Rb2Ba2O3 (C2/m); r²SCAN; net magnetic moment μ 0.0 Bohr magnetons per atom
CsBiO2 (C2/c); r²SCAN; net magnetic moment μ 0.0 Bohr magnetons per atom
bixbyite-type Fe2O3; r²SCAN; net magnetic moment μ 0.0 Bohr magnetons per atom [expt.: Fe2O3 (maghemite (γ)): saturation moment per atom 0.486 μB (0 K)]
Mg2Ge3O8 (C2/m); r²SCAN; net magnetic moment μ 0.0 Bohr magnetons per atom
Ba2Pd3Si5 (Ibam); r²SCAN; net magnetic moment μ 0.0 Bohr magnetons per atom
NbVSi4 (P2); r²SCAN; net magnetic moment μ 0.0 Bohr magnetons per atom
CdBe2Se3 (Fdd2); r²SCAN; net magnetic moment μ 0.0 Bohr magnetons per atom
RbSrBr3 (Cmcm); r²SCAN+rVV10; net magnetic moment μ 0.0 Bohr magnetons per atom
Zr2ReIn (P4/mmm); PBEsol; net magnetic moment μ 0.0 Bohr magnetons per atom
ordered Mg0.8Zn0.2Se (R3m); HSE06+D3; net magnetic moment μ 0.0 Bohr magnetons per atom
MgCuP (F-43m); r²SCAN; net magnetic moment μ 0.0 Bohr magnetons per atom
Fe3NiSi (P213); r²SCAN; net magnetic moment μ 1.7 Bohr magnetons per atom
Th3As2N2 (R-3m); r²SCAN; net magnetic moment μ 0.0 Bohr magnetons per atom
ordered Sn0.5Ge0.5O2 (I-4); r²SCAN; net magnetic moment μ 0.0 Bohr magnetons per atom
In2BiAs (I-42d); r²SCAN+rVV10; net magnetic moment μ 0.0 Bohr magnetons per atom
NiAs-type NiTe (P63/mmc); r²SCAN (remark: the magnetic order is undecided); net magnetic moment μ 0.0 Bohr magnetons per atom
L21 Rh2MnAl; r²SCAN; net magnetic moment μ 0.0 Bohr magnetons per atom
Ra3CaN2F2 (Cm); r²SCAN; net magnetic moment μ 0.0 Bohr magnetons per atom
C14S4F8 (P21/c); r²SCAN+D4; net magnetic moment μ 0.0 Bohr magnetons per atom
Sr2OTe (P4/nmm); HSEsol; net magnetic moment μ 0.0 Bohr magnetons per atom
Fe2GaO2(BO3) (Pbam); r²SCAN+U (remark: the magnetic order is undecided); net magnetic moment μ 0.4 Bohr magnetons per atom
CsAsTeO6 (Imma); r²SCAN; net magnetic moment μ 0.0 Bohr magnetons per atom
NaSm2Rh2 (Immm); r²SCAN (remark: 4f moments left out); net magnetic moment μ 0.0 Bohr magnetons per atom
Au2RhIn (P4/mmm); r²SCAN; net magnetic moment μ 0.0 Bohr magnetons per atom
Sr2CdAs2 (Cmc21); HSE06+D3; net magnetic moment μ 0.0 Bohr magnetons per atom
Mg3Ga2Se6 (R3); r²SCAN; net magnetic moment μ 0.0 Bohr magnetons per atom
AgGa(SO4)2 (C2/m); r²SCAN+rVV10; net magnetic moment μ 0.0 Bohr magnetons per atom
Li4Ni5O10 (P-1); r²SCAN; net magnetic moment μ 0.0 Bohr magnetons per atom
Co2AlGe (Fm-3m); r²SCAN; net magnetic moment μ 0.3 Bohr magnetons per atom
ScTi2Co3 (P4/mmm); r²SCAN; net magnetic moment μ 0.3 Bohr magnetons per atom
NiAl2O4 (Imma); r²SCAN+U; net magnetic moment μ 0.0 Bohr magnetons per atom
CaPt3Al2 (P6/mmm); r²SCAN; net magnetic moment μ 0.0 Bohr magnetons per atom